tetragonal Ca2Pt4CuGa3 in P-4m2 by DFT (r2SCAN) -> L* (CIELAB colour) 82, CIELAB a* -2, yellowness (b*) 8, chroma in the CIE L*a*b* colour space 8
hexagonal Zr4AuGeC2 in P-6m2 by DFT (r2SCAN) -> L* (CIELAB colour) 75, CIELAB a* -6, yellowness (b*) 2, chroma in the CIE L*a*b* colour space 6
tetragonal BaIn4Sn2 in P42/mnm by DFT (r2SCAN) -> L* (CIELAB colour) 89, CIELAB a* -1, yellowness (b*) 1, chroma in the CIE L*a*b* colour space 2
orthorhombic YCu in Cmcm by DFT (r2SCAN) -> L* (CIELAB colour) 81, CIELAB a* 1, yellowness (b*) 13, chroma in the CIE L*a*b* colour space 13
La3NSe2 in C2/c by r2SCAN+rVV10 -> L* (CIELAB colour) 42, CIELAB a* 2, yellowness (b*) -16, chroma in the CIE L*a*b* colour space 16
monoclinic Ag3Bi4S8 in C2/m by DFT (r2SCAN) -> L* (CIELAB colour) 72, CIELAB a* 0.00, yellowness (b*) -2, chroma in the CIE L*a*b* colour space 2
Mg4AgGa in C2/m by DFT (r2SCAN) -> L* (CIELAB colour) 93, CIELAB a* 1, yellowness (b*) -1, chroma in the CIE L*a*b* colour space 1
A15 Mo3Ga in Pm-3n by DFT (r2SCAN) -> L* (CIELAB colour) 81, CIELAB a* -1, yellowness (b*) 1, chroma in the CIE L*a*b* colour space 2
hexagonal WB4 in P63/mmc by DFT (r2SCAN) -> L* (CIELAB colour) 77, CIELAB a* 0.00, yellowness (b*) 6, chroma in the CIE L*a*b* colour space 7
monoclinic Ra4SbBr4 in C2/m by r2SCAN+rVV10 -> L* (CIELAB colour) 45, CIELAB a* -8, yellowness (b*) -2, chroma in the CIE L*a*b* colour space 8
rhombohedral Sr2Ca2Zn3 in R-3m by DFT (r2SCAN) -> L* (CIELAB colour) 80, CIELAB a* 1, yellowness (b*) 2, chroma in the CIE L*a*b* colour space 3
monoclinic Ca3In2Si4 in C2/m by DFT (r2SCAN) -> L* (CIELAB colour) 77, CIELAB a* 3, yellowness (b*) -1, chroma in the CIE L*a*b* colour space 3
cubic MgRhIrGe in F-43m by DFT (r2SCAN) -> L* (CIELAB colour) 75, CIELAB a* 0.00, yellowness (b*) 1, chroma in the CIE L*a*b* colour space 1
Sc2ZrAlN in P4/mmm by DFT (r2SCAN) -> L* (CIELAB colour) 80, CIELAB a* -5, yellowness (b*) 2, chroma in the CIE L*a*b* colour space 5
BaIr4Ge6 in I-42m by DFT (r2SCAN) -> L* (CIELAB colour) 74, CIELAB a* 0.00, yellowness (b*) -1, chroma in the CIE L*a*b* colour space 1
tetragonal Ca2La2Ir in P4/mmm by DFT (r2SCAN) -> L* (CIELAB colour) 79, CIELAB a* 0.00, yellowness (b*) 10, chroma in the CIE L*a*b* colour space 10